DFT results

Formula & System & Theory & Remark & Dissociation energy at 0 K [eV] \\
\hline
gas-phase dissociation C2HF3⁺ → CHF=CF + F⁺ & parent molecule: trifluoroethylene & ωB97M-V//ωB97X-D3(BJ) & not checked against measurements & 13.15 \\
unimolecular decomposition SnH$_{2}$(OH)⁻ → H⁻ + SnH(OH) in vacuum & - & ωB97M-V//ωB97X-D3(BJ) & not checked against measurements & 2.81 \\
gas-phase dissociation AlH3(NHMe2)⁺ → AlH3⁺ + HNMe2 & - & ωB97M-V//ωB97X-D3(BJ) & not checked against measurements & 3.02 \\
formation of CH$_{2}$Cl⁻ and F from the weakly bound fragment complex CH$_{2}$FCl⁻ in the gas phase & - & ωB97M-V//ωB97X-D3(BJ) & not checked against measurements & 4.33 \\
the gas-phase dissociation RuBr3⁺ → RuBr2⁺ + Br & - & ωB97M-V//ωB97X-D3(BJ) & not checked against measurements; a ground state's spin is unsure & 1.88 \\
the gas-phase dissociation Al(GeH3)Cl2⁻ → AlCl2⁻ + GeH3 & - & ωB97M-V//ωB97X-D3(BJ) & not checked against measurements & 1.72 \\
gas-phase fragmentation of ReO$_{2}$Cl$_{2}$⁺ to O⁺ and neutral ReOCl$_{2}$ & - & ωB97M-V//ωB97X-D3(BJ) & not checked against measurements & 10.18 \\
the gas-phase dissociation Al(O2CH)⁺ → Al + O2CH⁺ (rearranged) & - & ωB97M-V//ωB97X-D3(BJ) & not checked against measurements & 4.60 \\